First-principles data

* amorphous ternary oxide containing gallium and zinc in a mole ratio of 1 to 2, Zn atom (bonded to 4 O; 3.63 Å from the defect) at an O vacancy (charge +2; the missing O was bonded to 2 Ga and 1 Zn; nearest metals Zn at 2.8 Å, Ga at 2.9 Å, Ga at 3.0 Å, Zn at 3.0 Å and Ga at 3.3 Å): r2SCAN meta-GGA (remark: not checked against measurements; a learned potential made the glass; includes a lasting rearrangement of the glass; without the cell's charged background, about 0.2 eV higher per unit of positive charge; with the core hole its sign may differ) initial-state Zn 1s core-level shift (CLS) from the mean Zn binding energy in the defect-free film 0.79 eV, Zn 1s BE shift (initial state only, same atom, defective minus pristine) 0.12 eV